First-principles data

formula	space group	functional	refractive index at 589 nm (E ⊥ c)	index of refraction along c at a wavelength of 589 nm
CsCm₂Br₆	#162	r²SCAN+rVV10 shifted to the HSE06 gap	1.74	1.90